Task: estimate the r2SCAN+rVV10 result for 1T-TaS₂ (space group P3̄m1).
Answer: formation energy -1.19 eV/atom
Experiment gives TaS2 (phase not stated) a formation enthalpy of -84.6 kcal/mol (298 K).

Task: estimate the r2SCAN+rVV10 result for monoclinic WNb₂Se₄Br₂ (space group Cm).
Answer: formation energy -0.91 eV/atom

Task: estimate the r²SCAN result for RbAuZn (space group P4/nmm).
Answer: formation energy -0.24 eV/atom

Task: estimate the PBE0 result for TlGeBr2Cl (space group Cm).
Answer: formation energy -0.82 eV/atom

Q: What does r²SCAN give for TlClO3 (space group R3m)?
A: The formation energy is -0.34 eV/atom.
In the lab, TlClO3 (phase not stated) shows a formation enthalpy of -134 kJ/mol (298 K).

Task: estimate the r2SCAN+rVV10 result for orthorhombic Be₂K₃F₇ (space group C222₁).
Answer: formation energy -3.34 eV/atom

Q: What does HSE06+D3 give for hexagonal ordered Sn₀.₅Ge₀.₅ (space group P6₃mc)?
A: The formation energy is 0.05 eV/atom.

Task: estimate the r²SCAN result for tetragonal La₃Li₄Na (space group P4/mmm).
Answer: formation energy 0.03 eV/atom

Task: estimate the r2SCAN+rVV10 result for hexagonal Hg₂NBr.
Answer: formation energy 0.13 eV/atom
As measured, Hg2NBr (phase not stated) has a formation enthalpy of 15 kcal/mol.

Task: estimate the r²SCAN result for hexagonal CuThSi (space group P6̄m2).
Answer: formation energy -0.68 eV/atom

Task: estimate the r2SCAN+rVV10 result for rhombohedral Pt₂NaS₃ (space group R3̄m).
Answer: formation energy -0.70 eV/atom

Q: What does r2SCAN+rVV10 give for rhombohedral V₂Pb₃O₈ (space group R3̄m)?
A: The formation energy is -2.09 eV/atom.
In the lab, V2Pb3O8 (P21/c) shows a formation enthalpy of -2374 kJ/mol (298 K).

Task: estimate the r²SCAN result for NaLi2Cl3 (space group Cmc21).
Answer: formation energy -2.05 eV/atom

Q: What does r²SCAN give for Cs3V5O14 (space group P31m)?
A: The formation energy is -2.56 eV/atom.

Q: What does r²SCAN give for monoclinic Ba₂CN₂Br₂ (space group C2/m)?
A: The formation energy is -1.66 eV/atom.

Q: What does r²SCAN give for orthorhombic Cu₃Dy₂CsS₅ (space group Cmcm)?
A: The formation energy is -1.46 eV/atom.

Task: estimate the r²SCAN result for tetragonal SnInNaTe₄ (space group I4̄).
Answer: formation energy -0.50 eV/atom

Task: estimate the r²SCAN result for hexagonal Ni₂SbTe₂ (space group P6₃/mmc).
Answer: formation energy -0.27 eV/atom

Q: What does r²SCAN give for monoclinic ReLu₂O₄F₅ (space group C2/c)?
A: The formation energy is -3.27 eV/atom.

Q: What does r²SCAN give for Sc2Zr5Ir3 (space group P4/mbm)?
A: The formation energy is -0.67 eV/atom.

Task: estimate the r²SCAN result for tetragonal Al₄Zn₆Au₅Li₅ (space group I4).
Answer: formation energy -0.42 eV/atom

Task: estimate the r²SCAN result for hexagonal HfSc₂As₂Te (space group P6₃/mmc).
Answer: formation energy -1.42 eV/atom

Task: estimate the r²SCAN result for Tl4SiO4 (space group I-4).
Answer: formation energy -1.47 eV/atom

Q: What does r²SCAN give for K4MgGa5 (space group Imm2)?
A: The formation energy is -0.17 eV/atom.

Task: estimate the HSE result for spinel In₂CdSe₄.
Answer: formation energy -0.67 eV/atom

Task: estimate the BEEF-vdW result for rhombohedral La₂CsTe₃ (space group R3m).
Answer: formation energy -1.52 eV/atom

Q: What does r2SCAN+rVV10 give for Y2Rh3Si (space group P63/mmc)?
A: The formation energy is -0.97 eV/atom.

Q: What does HSE give for Ba2ZnF6 (space group I4/m)?
A: The formation energy is -3.46 eV/atom.

Task: estimate the r²SCAN result for ZrPdSb (space group P63mc).
Answer: formation energy -0.77 eV/atom

Task: estimate the r2SCAN+rVV10 result for monoclinic ordered Ba₀.₅Ca₀.₅F₄ (space group P2/m).
Answer: formation energy -2.46 eV/atom

Task: estimate the r²SCAN result for hexagonal TaPbS₂ (space group P6₃/mmc).
Answer: formation energy -1.01 eV/atom

Q: What does r²SCAN give for tetragonal Mo₅Ge₃ (space group I4/mcm)?
A: The formation energy is -0.10 eV/atom.